Computed values

- Cs single atom on suspended monolayer h-BN containing a four-atom vacancy cluster (N + 3 nearest neighbours), at its final position after adsorption: r2SCAN+rVV10 (remark: this method missed its lab check) distance from the sheet's mid-plane 1.96 Å
- RhSi (P2_13), suspended 1.07 nm diameter [110]-oriented nanowire, 46 atoms/cell, cell formula Rh23Si23: DFT (r2SCAN) density of states at the Fermi level 0.332 states/(eV atom)
- pair of neutral Tc and Bi atoms in vacuum, lowest state found, classical two-body scattering using the repulsive portion of V(R), COM collision energy: scalar-relativistic MP2 (remark: not checked against measurements; less sure, as one determinant describes the pair poorly) momentum-transfer cross section (at 100 eV) 5.79 Å², momentum-transfer cross section (at 300 eV) 3.75 Å², momentum-transfer cross section (at 1000 eV) 2.13 Å², momentum-transfer cross section (at 3000 eV) 1.19 Å²
- [CH3][N]1[SiH]2[N]([CH3])[C]12[CH3] adsorbed on Co(0001): rev-vdW-DF2 (remark: this method missed its lab check on binding energies; some starts fell apart, so it may be short-lived) harmonic free energy of adsorption at 10 Pa (200 °C) -2.07 eV, harmonic free energy of adsorption at 10 Pa (300 °C) -1.79 eV, harmonic free energy of adsorption at 10 Pa (400 °C) -1.53 eV
- gas-phase reaction NbHCl4 → NbCl3 + HCl: transition-state theory on r2SCAN-D4//ωB97M-V (remark: not checked against measurements; the products need a change of spin) log10 of the high-pressure rate constant in s⁻¹ (200 °C) -6.5, log10 of the high-pressure rate constant in s⁻¹ (300 °C) -2.9, log10 of the high-pressure rate constant in s⁻¹ (400 °C) -0.3
- a-In–Ga–Zn–O with cation ratio In:Ga:Zn = 5:1:6, O atom (bonded to 4 In; 3.56 Å from the defect) at an O vacancy (charge +2; the missing O was bonded to 4 In; nearest metals In at 1.7 Å, In at 2.1 Å, In at 2.3 Å, In at 2.5 Å and Zn at 3.2 Å): DFT (r2SCAN) (remark: not checked against measurements; a learned potential made the glass; includes a lasting rearrangement of the glass; without the cell's charged background, about 0.2 eV higher per unit of positive charge; with the core hole its sign may differ) initial-state O 1s binding-energy shift (relative to its element's mean in the defect-free film) -0.29 eV, initial-state O 1s binding-energy shift (relative to the same atom without the defect) 0.18 eV
- cleavage by aqueous H3PO4 of the Nb–N bond in a NbO(OH)2-NHNbO(OH)2 cluster modeling the oxidized surface of niobium nitride, 3 additional explicit waters, etchant concentration 1 mol/L, via initial coordination of the entering group to the metal: LC-ωPBE-D3(BJ)/SMD//B3LYP-D4 (remark: this method missed its lab check; the change with temperature is unreliable; another path, with a much lower barrier, may be taken instead; the metal has fewer neighbors than in many solids, so may react far more easily than its film; the metal may hold too few waters; ωB97M-V's barriers on metals are below measured ones; forms with a further bridge, which can be much lower, were left out) log10 of the Eyring rate per bond in s⁻¹ (80 °C, 1 mol/L of etchant) 9.6, log10 of the Eyring rate per bond in s⁻¹ (160 °C, 1 mol/L of etchant) 10.3
- the reaction MoONCl3* + H* → MoONCl2* + HCl* on Mo/N-terminated β-Mo2N(001): harmonic transition-state theory on RPBE//rev-vdW-DF2 (remark: the saddle is mainly another motion than the bond's breaking) log10 of the forward rate constant in s⁻¹ (200 °C, per site at unit coverages) -8.1, log10 of the forward rate constant in s⁻¹ (300 °C, per site at unit coverages) -4.1, log10 of the forward rate constant in s⁻¹ (400 °C, per site at unit coverages) -1.4, log10 of the backward rate constant in s⁻¹ (300 °C, per site at unit coverages) -4.7
- In-doped layered hexagonal Al0.67Sc0.33N (8.33% of cation sites, layers held flat), cell and ions relaxed to zero stress, single Al28Sc16In4N48 SQS cell: r2SCAN+rVV10 (remark: not checked against measurements) energy relative to the wurtzite phase 97.9 meV per formula unit
- O⁻ formation from gaseous PO2 by electron-induced ion-pair dissociation, leaving PO⁺: ωB97M-V//ωB97X-D3(BJ) (remark: not checked against measurements) thermochemical threshold energy at 0 K 11.94 eV
- pair of neutral B and Os atoms in vacuum, lowest-energy state found, separate α and β spatial orbitals: scalar-relativistic r2SCAN expectation value of S² (1.1 Å apart) 0.78, expectation value of S² (1.2 Å apart) 0.79, expectation value of S² (1.3 Å apart) 0.84, expectation value of S² (1.4 Å apart) 0.98, expectation value of S² (1.5 Å apart) 3.79
- gaseous Ru(allyl)2(cod), name: bis(allyl)(1,5-cyclooctadiene)ruthenium: ωB97M-V//ωB97X-D3(BJ) (remark: not checked against measurements) vertical ionization energy 7.49 eV, adiabatic ionization energy 6.80 eV
- amorphous form of InGaZnO4, In atom (bonded to 5 O; 2.11 Å from the defect) at an O vacancy (charge +2; the missing O was bonded to 2 In and 1 Zn; nearest metals In at 2.0 Å, In at 2.1 Å, Zn at 2.8 Å, Zn at 3.5 Å and Ga at 3.6 Å): DFT (r2SCAN) (remark: such values missed their lab check, which had only other elements; a learned potential made the glass; includes a lasting rearrangement of the glass) quadrupole coupling C_Q of ¹¹⁵In 266 MHz, field-gradient asymmetry η 0.43
- subsurface interstitial C under the stepped Ir(211) surface, 1.4 C atoms/nm², most stable site 2.15 to 4.3 Å deep: rev-vdW-DF2 (remark: this method missed its lab check on pure metals) absorption energy (C taken from gaseous CH4 minus 2 H2, negative if exothermic) 3.48 eV, energy relative to C on the surface 2.26 eV
- bare NiSi(010), in the setting Pnma, whose b is the shortest axis, reaction BuSH → SBu* + H* (by S-H scission; BuSH = butanethiol), 1.13 nm² cell, gas at 10 Pa: transition-state theory on r2SCAN+rVV10 (remark: this method missed its lab check on sticking probabilities; assumes that the H is carried off; the slab has a lower form) log10 of the net rate per site in s⁻¹, ignoring competing reactions (150 °C) 4.4, log10 of the net rate per site in s⁻¹, ignoring competing reactions (250 °C) 4.4, log10 of the net rate per site in s⁻¹, ignoring competing reactions (350 °C) 4.3, log10 of the net rate per site in s⁻¹, ignoring competing reactions (450 °C) 4.3
- the gas-phase dissociation SnBrI3⁻ → SnBrI2 + I⁻: ωB97M-V//ωB97X-D3(BJ) (remark: not checked against measurements) dissociation energy at 0 K 2.01 eV
- gaseous Se(OEt)2, name: diethoxoselenium: ωB97M-V without VV10//ωB97X-D3(BJ) dipole moment 0.77 D
- amorphous indium gallium oxide with an atomic In:Ga ratio of 3:1, In atom (bonded to 4 O; 3.08 Å from the defect) at an O vacancy holding one H (charge -1; as H on metal; the missing O was bonded to 3 In and 1 Ga; nearest metals In at 2.1 Å, Ga at 2.2 Å, In at 2.5 Å, In at 2.7 Å and In at 3.7 Å): HSE06 on r2SCAN geometries (remark: such values missed their lab check, which had only other elements; a learned potential made the glass; it may ionize in a larger cell; metals trap two of the electrons, and in HSE06 such forms are almost never as stable as charge +1) quadrupole coupling C_Q of ¹¹⁵In -250 MHz
- the aqueous cleavage of the Si-O bond of SiH-O at a corner of the cage Si4O6, whose other corners bear H (a cluster model of hydrogen silsesquioxane) by water, 3 further explicit waters, in pure water, associative path: r2SCAN-D4/SMD//B3LYP-D4 (remark: this method missed its lab check) Gibbs energy barrier at 25 °C (largest rise from the reactants or any minimum reached first) 39.2 kJ/mol, log10 of the Eyring rate per bond in s⁻¹ (25 °C, in pure water) 5.9
- P_S substitutional impurity in unsupported Janus monolayer MoSSe with 2H structure: rev-vdW-DF2 (remark: such values missed their lab check) transition level above valence band (+1/0) -0.27 eV, transition level below conduction band (+1/0) 1.88 eV, transition level relative to the vacuum level (+1/0) -6.13 eV, transition level above valence band (0/-1) 0.64 eV, transition level below conduction band (0/-1) 0.98 eV, transition level relative to the vacuum level (0/-1) -5.22 eV
- Al2Ti (Cmmm), aluminum-on-titanium-site plus titanium monovacancy pair, with lattice parameters ordered a < b: RPBE (remark: not checked against measurements; uses lower magnetic states in which it wasn't relaxed) binding energy (positive if they attract) (Ti vacancy and Al on Ti's site) 0.15 eV
- one adsorbed Co atom on the bare (100) surface of MgO: rev-vdW-DF2 (remark: the same calculation in r2SCAN+rVV10 missed its lab check on metal adatoms) adsorption energy from the free atom (negative if bound) -1.316 eV
- surface decomposition of WOI2* to WOI* + I* on the Si termination of tetragonal-phase WSi2(112): harmonic transition-state theory on r2SCAN+rVV10//rev-vdW-DF2 (remark: the same calculation in rev-vdW-DF2 missed its lab check on barriers; the surface itself rearranges; no saddle, as the path falls straight to the products) log10 of the forward rate constant in s⁻¹ (200 °C) 13.0, log10 of the forward rate constant in s⁻¹ (300 °C) 13.1, log10 of the forward rate constant in s⁻¹ (400 °C) 13.1
- the reaction TiF2* → TiF* + F* on N/Ti-terminated TiN(100): RPBE//rev-vdW-DF2 activation barrier from the adsorbed reactant 1.32 eV
- clean copper (111) surface, reaction SiMe2(C2H4CF3)(NMe2) → C7H15F3NSi* + H* (by C-H scission; SiMe2(C2H4CF3)(NMe2) = (dimethylamino)dimethyl(3,3,3-trifluoropropyl)silane), 0.88 nm² surface unit cell: optB88-vdW//r2SCAN+rVV10 (remark: r2SCAN+rVV10 missed its lab check on barriers; crowded by its periodic images) activation barrier (from the adsorbed state) 0.96 eV, transition-state energy (relative to the separated reactants) -0.06 eV
- m-HfO2(010) with TiN(001) top and bottom electrodes and 3.7 additional O atoms per nm², O atom (bonded to 1 Al at 1.84 Å and 2 Hf at 2.04 to 2.22 Å; bonded to the added Al; 2.0 Å into the monoclinic HfO2(010) from the electrode's outer plane) at Al on Ti's site (in the electrode's outer plane) in a stack: PBEsol ΔSCF on r2SCAN geometries (remark: atoms' shifts narrowly missed their lab check; one small model of the interface; the shift's zero is unsure by a few tenths of an eV) core-level O 1s binding-energy shift (relative to the mean line 3 to 5.5 Å from the metal in the monoclinic HfO2(010) without the defect) -0.22 eV, initial-state part of the O 1s shift (relative to the mean line 3 to 5.5 Å from the metal in the monoclinic HfO2(010) without the defect) -0.17 eV, final-state (screening) part of the O 1s shift (relative to the mean line 3 to 5.5 Å from the metal in the monoclinic HfO2(010) without the defect) -0.05 eV
- aqueous cleavage of the Si-O bond of Si(OH)2-O in the ring Si(OH)2O(Si(OH)2O)3 (a cluster model of SiO2) by acid hydrolysis with H3O⁺, 3 additional explicit waters, etchant concentration 1 mol/L, associative mechanism, alternative to the lowest-energy path located: ωB97M-V/SMD//B3LYP-D4 (remark: this method missed its lab check; probably too high, as the hydronium must stay beside the bond) Gibbs energy barrier at 25 °C (largest rise from the reactants or any minimum reached first) 89.0 kJ/mol
- bond-breaking step that turns adsorbed SiHF2 into adsorbed SiF2 plus hydrogen adatom on Co/Si-terminated CoSi(100): optB88-vdW//rev-vdW-DF2 (remark: not checked against measurements) reaction energy (each species adsorbed separately) 0.12 eV
- gaseous HfCl4(NH3), name: amminetetrachlorohafnium: ωB97X-D3(BJ) largest Cl-Hf-N angle 180 degrees
- gaseous SbClBr⁻, triplet, anion of: bromochloroantimony: ωB97X-D3(BJ) (remark: a ground state's spin is unsure) zero-point energy 0.028 eV
- the reaction CH3CH2CH2* → CH3CHCH2* + H* on Al-terminated γ-TiAl(110): harmonic transition-state theory on rev-vdW-DF2 (remark: this method missed its lab check on barriers) log10 of the forward rate constant in s⁻¹ (200 °C) 4.3, log10 of the forward rate constant in s⁻¹ (300 °C) 5.8, log10 of the forward rate constant in s⁻¹ (400 °C) 6.8, log10 of the backward rate constant in s⁻¹ (300 °C, per site at unit coverages) 4.3
- the gas-phase dissociative ionization e⁻ + SiH2(NSi2H6) → SiH2⁺ + NSi2H6 + 2 e⁻: ωB97M-V//ωB97X-D3(BJ) (remark: not checked against measurements) thermochemical threshold energy at 0 K 12.64 eV